{"formula": "VNi4Pt4", "sg": "I4/mmm", "xc": "r²SCAN", "mean Bader basin volume (V) [Å³]": 8.6, "mean Bader basin volume (Ni) [Å³]": 10.4, "mean Bader basin volume (Pt) [Å³]": 16.6}
{"formula": "RuPt", "sg": "#59", "xc": "r²SCAN", "mean Bader basin volume (Ru) [Å³]": 13.2, "mean Bader basin volume (Pt) [Å³]": 15.5}
{"formula": "C15H17N3O3S", "sg": "P-1", "xc": "r²SCAN+rVV10", "mean Bader basin volume (C) [Å³]": 9.0, "mean Bader basin volume (H) [Å³]": 6.0, "mean Bader basin volume (O) [Å³]": 15.5, "mean Bader basin volume (N) [Å³]": 12.6, "mean Bader basin volume (S) [Å³]": 30.9}
{"formula": "Hf3Zr3FeGa2", "sg": "#189", "xc": "r²SCAN", "mean Bader basin volume (Hf) [Å³]": 18.8, "mean Bader basin volume (Zr) [Å³]": 17.0, "mean Bader basin volume (Fe) [Å³]": 20.5, "mean Bader basin volume (Ga) [Å³]": 23.7}
{"formula": "Zr7Ta", "sg": "Fm-3m", "xc": "r²SCAN", "mean Bader basin volume (Zr) [Å³]": 21.0, "mean Bader basin volume (Ta) [Å³]": 32.3}
{"formula": "AlVO4", "sg": "#30", "xc": "r²SCAN", "mean Bader basin volume (Al) [Å³]": 3.3, "mean Bader basin volume (V) [Å³]": 6.2, "mean Bader basin volume (O) [Å³]": 11.4}
{"formula": "La4Mg3Ni", "sg": "#123", "xc": "r²SCAN", "mean Bader basin volume (La) [Å³]": 29.8, "mean Bader basin volume (Mg) [Å³]": 28.6, "mean Bader basin volume (Ni) [Å³]": 26.2}
{"formula": "La4GaPS2", "sg": "#10", "xc": "r²SCAN+rVV10", "mean Bader basin volume (La) [Å³]": 23.4, "mean Bader basin volume (Ga) [Å³]": 34.1, "mean Bader basin volume (P) [Å³]": 32.3, "mean Bader basin volume (S) [Å³]": 29.5}
{"formula": "Nd2O2(O2)", "sg": "#12", "xc": "r²SCAN", "mean Bader basin volume (Nd) [Å³]": 16.5, "mean Bader basin volume (O) [Å³]": 13.6}
{"formula": "CrTiVO6", "sg": "P42nm", "xc": "r²SCAN+U", "mean Bader basin volume (Cr) [Å³]": 7.5, "mean Bader basin volume (Ti) [Å³]": 6.8, "mean Bader basin volume (V) [Å³]": 6.2, "mean Bader basin volume (O) [Å³]": 11.6}
{"formula": "Ba8Ca2Mg", "sg": "C2/m", "xc": "r²SCAN", "mean Bader basin volume (Ba) [Å³]": 52.7, "mean Bader basin volume (Ca) [Å³]": 71.0, "mean Bader basin volume (Mg) [Å³]": 66.2}
{"formula": "MgPd4Sn2", "sg": "#166", "xc": "r²SCAN", "mean Bader basin volume (Mg) [Å³]": 5.3, "mean Bader basin volume (Pd) [Å³]": 20.9, "mean Bader basin volume (Sn) [Å³]": 18.3}
{"formula": "Pt2PdIn", "sg": "P21/m", "xc": "r²SCAN", "mean Bader basin volume (Pt) [Å³]": 17.7, "mean Bader basin volume (Pd) [Å³]": 15.7, "mean Bader basin volume (In) [Å³]": 13.8}
{"formula": "Ta4ZnGeC2", "sg": "#187", "xc": "r²SCAN", "mean Bader basin volume (Ta) [Å³]": 13.5, "mean Bader basin volume (Zn) [Å³]": 18.4, "mean Bader basin volume (Ge) [Å³]": 18.7, "mean Bader basin volume (C) [Å³]": 11.2}
{"formula": "MnRuP", "sg": "#62", "xc": "r²SCAN", "mean Bader basin volume (Mn) [Å³]": 10.8, "mean Bader basin volume (Ru) [Å³]": 15.3, "mean Bader basin volume (P) [Å³]": 14.3}
{"formula": "Ba2CdUS6", "sg": "#12", "xc": "r²SCAN+rVV10", "mean Bader basin volume (Ba) [Å³]": 27.6, "mean Bader basin volume (Cd) [Å³]": 15.8, "mean Bader basin volume (U) [Å³]": 16.9, "mean Bader basin volume (S) [Å³]": 28.8}
{"formula": "LaAsP", "sg": "P21/c", "xc": "r²SCAN", "mean Bader basin volume (La) [Å³]": 21.8, "mean Bader basin volume (As) [Å³]": 24.2, "mean Bader basin volume (P) [Å³]": 26.6}
{"formula": "ZrFe4Ag", "sg": "F-43m", "xc": "r²SCAN", "mean Bader basin volume (Zr) [Å³]": 13.8, "mean Bader basin volume (Fe) [Å³]": 13.5, "mean Bader basin volume (Ag) [Å³]": 18.1}
{"formula": "La2Rh2Zn", "sg": "#127", "xc": "r²SCAN", "mean Bader basin volume (La) [Å³]": 21.5, "mean Bader basin volume (Rh) [Å³]": 23.3, "mean Bader basin volume (Zn) [Å³]": 21.3}
{"formula": "RbCeCoF6", "sg": "#74", "xc": "r²SCAN+U", "mean Bader basin volume (Rb) [Å³]": 27.0, "mean Bader basin volume (Ce) [Å³]": 17.6, "mean Bader basin volume (Co) [Å³]": 9.7, "mean Bader basin volume (F) [Å³]": 15.5}
{"formula": "Ca5GaAl2", "sg": "#140", "xc": "r²SCAN", "mean Bader basin volume (Ca) [Å³]": 18.0, "mean Bader basin volume (Ga) [Å³]": 63.3, "mean Bader basin volume (Al) [Å³]": 45.3}
{"formula": "ZrGe3", "sg": "#63", "xc": "r²SCAN", "mean Bader basin volume (Zr) [Å³]": 14.6, "mean Bader basin volume (Ge) [Å³]": 19.6}
{"formula": "Pd4Au2Zn3", "sg": "#12", "xc": "r²SCAN", "mean Bader basin volume (Pd) [Å³]": 16.3, "mean Bader basin volume (Au) [Å³]": 18.1, "mean Bader basin volume (Zn) [Å³]": 10.9}
{"formula": "CaIn2Sb2", "sg": "#194", "xc": "r²SCAN+rVV10", "mean Bader basin volume (Ca) [Å³]": 15.4, "mean Bader basin volume (In) [Å³]": 29.1, "mean Bader basin volume (Sb) [Å³]": 42.5}
{"formula": "Au6Zn8Ge", "sg": "#148", "xc": "r²SCAN", "mean Bader basin volume (Au) [Å³]": 22.2, "mean Bader basin volume (Zn) [Å³]": 13.8, "mean Bader basin volume (Ge) [Å³]": 16.4}
{"formula": "Sc6Hf2Zr", "sg": "#187", "xc": "r²SCAN", "mean Bader basin volume (Sc) [Å³]": 19.2, "mean Bader basin volume (Hf) [Å³]": 33.6, "mean Bader basin volume (Zr) [Å³]": 33.8}
{"formula": "SrPdZrS3", "sg": "P21/m", "xc": "r²SCAN", "mean Bader basin volume (Sr) [Å³]": 18.3, "mean Bader basin volume (Pd) [Å³]": 18.1, "mean Bader basin volume (Zr) [Å³]": 12.6, "mean Bader basin volume (S) [Å³]": 25.8}
{"formula": "V3InC", "sg": "#63", "xc": "r²SCAN", "mean Bader basin volume (V) [Å³]": 11.3, "mean Bader basin volume (In) [Å³]": 23.1, "mean Bader basin volume (C) [Å³]": 11.4}
{"formula": "RhPtSb4", "sg": "#14", "xc": "r²SCAN", "mean Bader basin volume (Rh) [Å³]": 19.6, "mean Bader basin volume (Pt) [Å³]": 22.9, "mean Bader basin volume (Sb) [Å³]": 23.2}
{"formula": "GaI2", "sg": "#161", "xc": "r²SCAN+rVV10", "mean Bader basin volume (Ga) [Å³]": 19.8, "mean Bader basin volume (I) [Å³]": 47.3}
{"formula": "Tb3Ir3Ga8", "sg": "#71", "xc": "r²SCAN", "mean Bader basin volume (Tb) [Å³]": 16.8, "mean Bader basin volume (Ir) [Å³]": 21.4, "mean Bader basin volume (Ga) [Å³]": 17.1}
{"formula": "Sr2Pd3In2", "sg": "#12", "xc": "r²SCAN", "mean Bader basin volume (Sr) [Å³]": 20.0, "mean Bader basin volume (Pd) [Å³]": 25.3, "mean Bader basin volume (In) [Å³]": 25.6}